According to PBEsol, HgAsP (R3m) (remark: without LO-TO splitting) has a highest zone-center phonon frequency of 416 cm⁻¹.
At the rev-vdW-DF2 level, a (0001)-oriented surface of rhombohedral CoNi2Al4 (R-3m) (12.9 Å film) (remark: doubtful: it includes the strain energy of another functional's geometry) shows a surface energy of 1.78 J/m².
According to r2SCAN+SOC, the (100) surface of PtZn3 (I4/mmm) (7.5 Å film) (remark: doubtful) has a work function of 4.52 eV.
At the PBEsol level, orthorhombic B5P2AsSb2 (Imm2) shows a lowest optical phonon at the zone centre (negative if imaginary) of 98.65 cm⁻¹.
According to MS-PBEl, the (001) surface of TiNb10 (C2/m) (18.5 Å film) has a calculated band gap of 0.00 eV.
At the HSE06 level, a (010)-oriented surface of monoclinic Fe4Pd3Ni (C2/m) (4.1 Å film) shows a calculated band gap of 0.00 eV.
At the LDA level, K3ScH4F2 (P-1) shows a mean electron effective mass of 1.30 electron masses.
At the r²SCAN level, a 2D form of SbSe2 shows an electron affinity of 3.93 eV.
According to HSE06, a thin (11-20)-oriented layer of LiZrSe2 (about 11 Å thick, with Te for the outermost Se) has a calculated band gap of 0.00 eV.
At the evGW0@r2SCAN level, rhombohedral Sn3S4Se2 (R3) shows a calculated smallest direct gap of 2.416 eV.
According to r²SCAN, a neutral Y vacancy (site 4 of 4) in Y8CoIn3 (P63mc) (24-atom cell) has a calculated gap between filled and empty levels of 0.000 eV.
At the TPSS level, neutral antisite P on the Al sublattice (P_Al) (next to 4 P) in tetragonal Al5NP4 (I-4) (30-atom cell) shows a net spin moment of the cell of 0.051 μB and a largest spin moment on one atom of 0.005 μB.
At the HSE06 level, Se substituting for Te (site 3 of 4) in Cd5ZnTe6 (R3) (1 in 12) shows a calculated gap between filled and empty levels of 1.585 eV.
At the PBEsol level, Se substituting for Te in NpTe (Pm-3m) (1 in 16) shows a lattice constant a of 3.683 Å, a mean distance from the doped site to its 8 nearest neighbours of 3.128 Å and a change in volume per atom of -0.956 %.
According to AM05, Sn substituting for Al (next to 4 As) in GaAl3P2As2 (P-4m2) (1 in 12) has a substitution energy of 1.54 eV.
At the HSE06 level, Sb-site Hf (Hf_Sb) in rhombohedral BaSb2B2O7 (R32) (1 in 8) shows a calculated gap between filled and empty levels of 0.000 eV.
According to r²SCAN, OsTlO3 (R-3) has a volume of 16.7 Å³ per atom.
According to MACE-MPA-0 (machine-learned potential), Mn-site Re (Re_Mn) in tetragonal MnAg3Se4 (I-42m) (1 in 4) has a substitution energy of 1.26 eV.
At the r²SCAN level, Zn-site Ga (Ga_Zn) in rhombohedral Sr3ZnPtO6 (R-3c) (1 in 4) shows a lattice constant a of 9.606 Å, a lattice constant c of 11.26 Å, a mean distance from the doped site to its 6 nearest neighbours of 2.062 Å and a change in volume per atom of 0.263 %.
At the r²SCAN level, monoclinic ZnHgIn8Sb8Se2 (Cm) (remark: doubtful: it includes the strain energy of another functional's geometry) shows a formation energy of -0.27 eV per atom.
According to HSE06, the neutral Li interstitial (Li_i) in triclinic HfTi2O6 (P1) (36-atom cell) has a largest shift of a host atom of 0.214 Å.
According to PET-OMat-S (machine-learned potential), monoclinic MnFe3Pt4Ni5 (Cm) has a formation energy of -0.15 eV per atom.
At the PET-MAD-S 1.6 (machine-learned potential) level, a neutral vacant Ti site (Vac_Ti) (site 2 of 2) in hexagonal Ti6CuAl (P-6m2) (24-atom cell, from the pure elements) shows a formation energy of 2.14 eV.
At the HSE06 level, a neutral Mg interstitial in Ca5Mg (P-62m) (36-atom cell) shows a density of states within about 0.4 eV of the Fermi level of 0.828 states/eV per atom.
At the SevenNet-l3i5 (machine-learned potential) level, a (001)-oriented surface of orthorhombic Sr3In2P4 (Pnnm) (6.4 Å film) shows a surface energy of 0.76 J/m².
According to HSE06, a (100)-oriented surface of tetragonal YHfNi (P4/nmm) (13.3 Å film) has a work function of 3.17 eV.
According to r2SCAN+D3(BJ), a (100)-oriented surface of orthorhombic MgCd2S3 (Cmc21) (12.2 Å film) has an electron affinity of 3.91 eV.
According to PBEsol, a neutral vacant Al site (Vac_Al) in johachidolite (CaAlB3O7) (48-atom cell) has a net spin moment of the cell of 3 μB and a largest spin moment on one atom of 0.496 μB.
According to PBEsol0, a neutral vacant Br site (Vac_Br) (site 1 of 2) in rhombohedral Sc7NiBr12 (R-3) (40-atom cell) has a net spin moment of the cell of 1 μB and a largest spin moment on one atom of 0.661 μB.
At the r²SCAN level, orthorhombic Ti3AlN (Cmcm) shows a formation energy of -1.10 eV per atom.
According to r²SCAN, a (100)-oriented surface of monoclinic RhCuSe4 (P2/m) (9.6 Å film) has a surface energy of 0.49 J/m².
At the PBEsol level, a (010)-oriented surface of orthorhombic TaMn2B4 (Immm) (4.7 Å film) shows a net magnetic moment of 0.54 μB per atom.